First-principles data

## NbTaAl (Imma)
r2SCAN results
density of states within about 0.2 eV of the Fermi energy: 0.665 states/eV per atom

## Zr₂P₂O (C2/m), -3% biaxial strain in the (100) plane, other dimensions held
LDA results
remark: doubtful: the result may owe much to the strain of another method's geometry
density of states within about 0.2 eV of the Fermi energy: 0.164 states/eV per atom

## NiCu₂Pt (P4/mmm)
LDA results
density of states within about 0.2 eV of the Fermi energy: 1.306 states/eV per atom
avg. Fermi velocity v_F: 2.638 10⁵ m/s

## Sc₂CdGa₃ (P3m1)
HSE06 results
density of states within about 0.2 eV of the Fermi energy: 0.338 states/eV per atom

## Ir₄RhAl₅ (P4/m)
WC results
density of states within about 0.2 eV of the Fermi energy: 0.292 states/eV per atom

## ZrAgGa2 (P4/mmm), -1.5% biaxial strain in the (001) plane
MS2 results
density of states within about 0.2 eV of the Fermi energy: 0.350 states/eV per atom
avg. Fermi velocity v_F: 6.455 10⁵ m/s

## La₂PtCuC (P4/mmm)
HSE06 results
density of states within about 0.2 eV of the Fermi energy: 0.679 states/eV per atom

## CaSc₂Te₃ (P3̄m1)
LDA results
density of states within about 0.2 eV of the Fermi energy: 0.458 states/eV per atom

## NiAuCu2 (R3m)
HSE06 results
density of states within about 0.2 eV of the Fermi energy: 0.274 states/eV per atom
spin polarisation in the vicinity of the Fermi level: -15.46 %
maximum local spin moment: 1.165 μ_B

## LaHfCu2 (P4/mmm), on the lattice of LaHfRh2
HISS results
density of states within about 0.2 eV of the Fermi energy: 0.729 states/eV per atom
avg. Fermi velocity v_F: 5.030 10⁵ m/s

## Mg₂CoSn (P6₃/mmc), +2% uniaxial strain along [11-20], other dimensions held
v2-sregTM results
density of states within about 0.2 eV of the Fermi energy: 0.605 states/eV per atom

## Hf₂ZrRuN₄ (P6̄m2)
HSE06 results
density of states within about 0.2 eV of the Fermi energy: 0.340 states/eV per atom

## V₃Al (P4/mmm), -0.8% biaxial strain in the (100) plane
LAK results
density of states within about 0.2 eV of the Fermi energy: 0.685 states/eV per atom
avg. Fermi velocity v_F: 2.996 10⁵ m/s

## AlB2-type HfB2 (P6/mmm)
OFR2 results
density of states within about 0.2 eV of the Fermi energy: 0.094 states/eV per atom

## Gd₂MnCo₂ (Immm)
MS-B86bl results
density of states within about 0.2 eV of the Fermi energy: 0.926 states/eV per atom
spin polarisation in the vicinity of the Fermi level: 52.60 %
maximum local spin moment: 7.107 μ_B

## La2AsBi (R-3m)
revTPSS results
density of states within about 0.2 eV of the Fermi energy: 0.183 states/eV per atom
avg. Fermi velocity v_F: 4.781 10⁵ m/s